Calculated properties

α-cristobalite SiO2(101) with 4.9 single silanols per nm², Mg atom (in C7H9MgO3; bonded to C, and to 3 O of the surface) of the adsorbed product of the step O-Mg(EtCp)* + O3 → O-Mg(EtCpO3)* (earlier: Mg(EtCp)2 binds at O-H and loses EtCp as EtCpH), coverage 0.61 per nm² by r2SCAN+rVV10 (remark: the product may have lower forms) => Mg-C bond distance 2.20 Å, shortest adsorbate–surface Mg–O distance 1.92 Å, Mg-O bond length to surface (max) 2.19 Å, height above the topmost non-hydrogen atom of the adsorbate-free surface 0.4 Å